DFT results

Within DD-r2SCAN + one-dimensional multiphonon theory with HSE06 coupling, interstitial Ga in beta-Ga2O3 [C2/m] (net spin 1 μB at charge +2 and 0 μB at charge +1) (remark: one charge is never the lowest (negative U); from an extrapolated curve; near or past the s-wave limit, so it only shows fast capture; such values missed their lab check badly, and real capture can be far faster) is found to have a direct nonradiative multiphonon electron capture cross section at T = 300 K, initial charge state +2 of 9.3e-12 cm².

Within ωB97M-V//ωB97X-D3(BJ), gaseous In(SiH3) (name: (silyl)indium) is found to have an In 5p character of the added electron's orbital in the geometry-optimised anion of 92 % and a root-mean-square orbital radius r_rms of the excess electron (relaxed anion) of 2.6 Å.

As on Ga's site near the interface of Al2O3 on As-terminated In0.5Ga0.5As(001) (8.4 Å into the In0.5Ga0.5As from interface 2, the lower As-terminated (001) face of In0.5Ga0.5As against Al2O3, at a site bonded to 4 As) was studied in HSE (remark: one site in one model; this method missed its lab check), where its position of the vertical +2 → +1 level above the top of the valence band of In0.5Ga0.5As equals 0.35 eV, its E_rel (q: +2 → +1, after the vertical transition) equals 0.17 eV, its position of the vertical +1 → +2 level above the top of the valence band of In0.5Ga0.5As equals 0.01 eV, its E_rel (q: +1 → +2, after the vertical transition) equals 0.18 eV and its mass-weighted displacement ΔQ between charge states +2 and +1 equals 2.3 amu^½ Å.

Within rev-vdW-DF2, the reaction H2* → 2 H* on Ru(0001) precovered with 2.5 chd per nm² (1.59 nm² cell, chd: 1,3-cyclohexadiene) (remark: this method missed its lab check on clean surfaces' barriers; an adsorbed state may be short-lived) is found to have a reaction barrier measured from the adsorbed reactant of 0.00 eV.

Within RPBE//r2SCAN+rVV10, the reaction AlCl2* + F* + HCl(g) → AlCl3* + HF(g) at a top Al atom (originally bonded to 4 F and 2 O) on a-AlOF (in a rebuilt form of the surface, 1.39 nm² cell) (remark: not checked against measurements; a state may be metastable; one site of one small amorphous model) is found to have a ligand uptake energy (negative = exothermic) of 1.02 eV.

A substitutional tantalum impurity in Ge (germanium) (net spin 1 μB at charge 0 and 2 μB at charge -1) was studied in HISS (remark: such values missed their lab check), where its spectral width of the emission at T = 0 K (e⁻ capture, initial q = 0) equals 0.06 eV and its emission bandwidth at 0 K for hole capture by a center of charge -1 equals 0.06 eV.

An N atom (bonded to 4 Ti at 1.98 to 2.07 Å; 2.2 Å from the defect's centre; in the electrode's outer plane) at a Ti vacancy (in the electrode's outer plane) in a stack of amorphous HfO2 between TiN(001) electrodes with 5.2 more O per nm² was studied in LAK ΔSCF on r2SCAN geometries (remark: atoms' shifts narrowly missed their lab check; one small model of the interface; the stack has a lower, rebuilt form; atoms move off their sites), where its N 1s CEBE (zero at EF, scale calibrated to one measured line) equals 395.80 eV and its N 1s XPS chemical shift from the mean line of the electrode interior in the defect-free stack equals -1.44 eV.

The band of the umbrella of GeH3 bonded to Si (one mode per cell) at the reacting site after the step GeH4(g) → GeH3* + H* (at the two atoms of one dimer (bare Si and bare Si)) on clean Si0.5Ge0.5(001)-2×1 (2.5 nm² cell) was studied in GGA-PBEsol (remark: not checked against measurements; the product may have lower forms; rough, from few k-points), where its IR band intensity per simulation cell (sum over both field directions parallel to the surface) equals 130 km/mol.

gaseous SBr⁺ (triplet, cation of: sulfur monobromide) was studied in B2GP-PLYP-D3(BJ)//ωB97X-D3(BJ) (remark: the singlet is spin-contaminated, so the true gap is probably about twice this), where its singlet energy relative to the triplet (without ZPE) equals 0.32 eV.

Copper substituting for hafnium in monoclinic hafnium oxide [P21/c, no. 14] (net spin 2 μB at charge -1 and 1 μB at charge -2, in a metastable form at charge -1) was studied in HSE (remark: such barriers missed their lab check, and real ones can be far lower), where its classical electron trapping barrier from configuration-coordinate potential energy curves, defect charge -1 before capture equals 1.43 eV.

Boron substituting for silicon next to phosphorus substituting for silicon in quartz (silica) [P3221, no. 154] (charge +1, spin 1/2, about C1 symmetry, nucleus: Si with 4 O at 1.59 to 1.67 Å, 1.67 Å from the atom with the most spin) was studied in HSE, where its spin density integrated over the atom's Voronoi cell equals -0.004 electrons, its s-orbital spin population in the atom's PAW sphere equals -0.002 electrons, its integrated p spin density inside the atomic PAW sphere equals -0.005 electrons and its d-projected spin magnetization within the atom's PAW sphere equals 0.001 electrons.

Within rev-vdW-DF2, CH3OH* → CH3O* + H* on Rh(111) precovered with 6.0 CO/nm² (1.01 nm² cell) (remark: not checked against measurements) is found to have a reaction energy with each species adsorbed separately of 0.02 eV.